Calculated properties

| compound | symmetry | system | theory | remark | result |
|---|---|---|---|---|---|
| monoclinic CuBSe$_{2}$ | C2/m, monoclinic | - | DFT (r2SCAN) | - | density of states N(E) averaged over approximately E$_{F}$ ± 0.4 eV 0.199 states/eV per atom |
| orthorhombic La$_{3}$Cu | Pnma, orthorhombic | Co-on-Cu substitution (CoCu), doped with 12.5% cobalt | hybrid DFT (HSE06) | - | density of states N(E) averaged over approximately E$_{F}$ ± 0.4 eV 0.974 states/eV per atom |
| triclinic Pd$_{13}$B$_{2}$ | P-1, triclinic | Ga-on-B substitution (GaB), substitution level 1/4 | r2SCAN+SOC | - | density of states N(E) averaged over approximately E$_{F}$ ± 0.4 eV 0.974 states/eV per atom |
| monoclinic Cs$_{2}$BaCd$_{2}$Se$_{4}$ | C2/m, monoclinic | - | hybrid DFT (HSE06) | - | calculated minimum direct band gap 2.382 eV |
| CdSn4Se5 | I4/m | - | PET-MAD-S 1.6 (machine-learned potential) | - | lowest ω$_{opt}$(Γ) (< 0 if imaginary) -44.21 1/cm |
| Cu1 Li2 Ta1 Te4 | P$\bar{4}$2m | - | DFT (r2SCAN) | doubtful | direction-averaged hole mass m$_{h}$ (harmonic mean) 1.065 m_e |
| Cs2K2ZnBiSb | R3m | - | SevenNet-0 (machine-learned potential) | - | Hill-averaged shear modulus G$_{H}$ 4.53 GPa; aggregate Young's modulus Y (VRH) 11.16 GPa; frequency of the highest optical mode at Γ in the computed cell 231.3 1/cm; formation energy referenced to the R-3m phases of Cs$_{2}$K$_{2}$ZnSb$_{2}$ and Cs$_{2}$K$_{2}$ZnBi$_{2}$ 0.953 meV per atom; Poisson's ratio (Voigt–Reuss–Hill average) 0.232; polycrystalline longitudinal sound velocity 1.954 km s⁻¹ |
| rhombohedral TaBSe | R-3m, rhombohedral | free-standing 2D crystal, layer count 2 | rVV10 | doubtful | workfunction 4.83 eV |
| tetragonal Cs$_{3}$RbS$_{2}$ | P-4m2, tetragonal | neutral missing Cs atom (VCs) (site 3 of 3), supercell size: 24 atoms, reference: pure elements | hybrid DFT (HSE06) | doubtful: it includes the strain energy of another functional's geometry | formation energy E$_{f}$ 2.93 eV |
| trigonal Mg$_{3}$Y$_{3}$IrCuZn | P3, trigonal | neutral missing Y atom (VY), supercell size: 27 atoms, reference: pure elements | hybrid DFT (HSE06) | doubtful: it includes the strain energy of another functional's geometry | formation energy E$_{f}$ 2.98 eV |
| (001) orthorhombic Au$_{2}$Ag$_{3}$ surface | Immm, orthorhombic | 7.2 Å thick layer | MACE-MPA-0 (machine-learned potential) | - | surface energy γ 0.83 J/m² |
| orthorhombic Zn$_{6}$Cd$_{2}$SeTe$_{7}$ | Pmm2, orthorhombic | - | hybrid DFT (HSE06) | doubtful | optical extinction coefficient at a wavelength of 589 nm 0.124; optical extinction coefficient at a wavelength of 193 nm 2.093 |
| cubic Ta$_{3}$Pd | Pm-3n, cubic | neutral missing Ta atom (VTa), 32-atom supercell, Pd-rich conditions | DFT (PBEsol) | - | formation energy E$_{f}$ 2.36 eV |
| orthorhombic Sr$_{3}$As$_{2}$ (strontium arsenide) | Immm, orthorhombic | - | CHGNet 0.3.0 (machine-learned potential) | - | V/N 39.5 Å3/atom |
| Cs2IrCl4IBr | I4mm | - | MACE-MPA-0 (machine-learned potential) | - | Hill-averaged shear modulus G$_{H}$ 4.96 GPa; aggregate Young's modulus Y (VRH) 12.60 GPa; frequency of the highest optical mode at Γ in the computed cell 287.8 1/cm; formation energy referenced to the I4/mmm phases of Cs$_{2}$IrCl$_{4}$Br$_{2}$ and Cs$_{2}$IrCl$_{4}$I$_{2}$ 1.879 meV per atom; Poisson's ratio (Voigt–Reuss–Hill average) 0.271; polycrystalline longitudinal sound velocity 1.959 km s⁻¹ |
| Pd7In | Fm-3m | Ag substituting for In, 1 in 4 | hybrid DFT (HSE06) | - | density of states N(E) averaged over approximately E$_{F}$ ± 0.4 eV 0.943 states/eV per atom |
| YScAgCu | - | thin (110)-oriented layer, roughly 10 angstroms thick | DFT (PBEsol) | - | density of states N(E) averaged over approximately E$_{F}$ ± 0.2 eV 0.953 states/eV per atom |
| tetragonal InAgGa$_{2}$S$_{4}$ | I4/m, tetragonal | - | hybrid DFT (HSE06) | - | median optical transition energy E$_{med}$ 5.068 eV |
| triclinic Pt$_{4}$Cu$_{5}$Al | P-1, triclinic | - | MACE-MPA-0 (machine-learned potential) | without LO-TO splitting | maximum zone-center phonon frequency (no LO-TO splitting) 290 1/cm |
| NbV3O10 | Pm | - | rVV10 | - | V/N 13.1 Å3/atom |
| (010) monoclinic Ca$_{2}$MnBiO$_{6}$ surface | C2/m, monoclinic | 8.3 Å thick layer | DFT (r2SCAN) | not the ground state | surface energy γ 1.12 J/m² |
| hcp Ru | P63/mmc | - | DFT (r2SCAN) | - | density of states N(E) averaged over approximately E$_{F}$ ± 0.4 eV 0.761 states/eV per atom |
| tetragonal Ti$_{5}$Fe$_{4}$Ga | P4/mmm, tetragonal | - | DFT (r2SCAN) | - | density of states N(E) averaged over approximately E$_{F}$ ± 0.4 eV 0.596 states/eV per atom |
| monoclinic NaZnSO$_{4}$F | C2/c, monoclinic | N-on-O substitution (NO) (site 2 of 2), substitution level 1/16 | r2SCAN0 | doubtful | calculated maximum gap around the Fermi energy 4.077 eV |
| rhombohedral KInH | R-3m, rhombohedral | neutral Kr in an interstitial position ($\mathrm{Kr_{i}}$), supercell size: 24 atoms, reference: pure elements | DFT (PBEsol) | - | formation energy E$_{f}$ 0.36 eV |
| trigonal InGaSSe | P3m1, trigonal | free-standing 2D crystal, 1 layer thick | r2SCAN+D3(BJ) | doubtful | conduction band minimum below the vacuum level 4.34 eV |
| monoclinic K$_{2}$CaSnO$_{4}$ | P2/m, monoclinic | S-on-O substitution (SO) (next to 1 Ca and 2 Sn), substitution level 1/16 | DFT (r2SCAN) | - | substitution energy 2.48 eV |
| LiCaAs | P4/nmm | neutral As-on-Li antisite, 24-atom cell, from the pure elements | hybrid DFT (HSE06) | doubtful: it includes the strain energy of another functional's geometry | formation energy E$_{f}$ 2.91 eV |
| monoclinic IrPt$_{4}$Pd$_{3}$ | C2/m, monoclinic | Ag-on-Pd substitution (AgPd) (next to 4 Pd and 8 Pt), substitution level 1/12 | PET-OMat-S (machine-learned potential) | - | substitution energy 0.20 eV |
| orthorhombic TaAsSe | Immm, orthorhombic | - | vdW-DF-cx | - | density of states N(E) averaged over approximately E$_{F}$ ± 0.4 eV 0.525 states/eV per atom |
| Gd2CuPtAl8Ge4 | C2/m | - | DFT (r2SCAN) | - | net magnetic moment μ 0.89 μB/atom |
| cubic MoAl | Fd-3m, cubic | Ge-on-Al substitution (GeAl), substitution level 1/16 | DFT-LDA | doubtful: the average over energy may be far from the value at the Fermi level itself, and can even change the other way | density of states N(E) averaged over approximately E$_{F}$ ± 0.4 eV 0.377 states/eV per atom |